zinc-blende GaSb in F-43m | r2SCAN | cell length a: 6.133 Å | ρ: 5.513 g cm⁻³ | average nearest-neighbor distance ⟨dNN⟩: 2.656 Å | mean separation ⟨d⟩ between gallium and its 4 closest neighbors: 2.656 Å; vs measured: a = 6.095 Å (sphalerite, 298 K), density 5.61 g/cm³ (cubic)
HfSi, (100) film, thickness ≈ 10 Å | PBEsol | cell length a: 3.758 Å | b-axis length: 5.201 Å | average nearest-neighbor distance ⟨dNN⟩: 2.539 Å | out-of-plane distance between the outermost atoms: 8.636 Å
CdPbTe2 in R-3m, Al replacing Pb (Al_Pb), 25% Al-doped | PBEsol | cell length a: 4.358 Å | length of lattice vector c: 21.02 Å | average distance from the dopant site to its 6 nearest neighbors: 2.946 Å | ΔV/V (per-atom volumes): -3.469 %
InAlN2 in P3m1, Mg substituting for Al, 1 in 9 | r2SCAN | cell length a: 3.319 Å | length of lattice vector c: 5.476 Å | average distance from the dopant site to its 4 nearest neighbors: 2.121 Å | ΔV/V (per-atom volumes): 0.982 %